Calculated properties

Formula; Space group; Functional; net magnetic moment μ [μB/atom]
Hf3InN; Pm-3m; r2SCAN; 0.00